r²SCAN with HSE06 band edges gives a Co dopant on a Hf site in monoclinic HfO2 [P21/c] (remark: this method missed its lab check on levels) a ZPL position for electron capture by a center of charge -1 of 3.31 eV, a reorganization energy for electron capture by the q = -1 defect of 0.87 eV, an average phonon energy for electron capture in charge state -1 of 69 meV, a lower-bound Huang-Rhys factor for capture of an electron by the defect with charge -1 of 12.5, a classical barrier for nonradiative electron capture in the -1 charge state of 1.71 eV and a full width at half maximum of the emission band at 300 K for electron capture at charge -1 of 0.62 eV.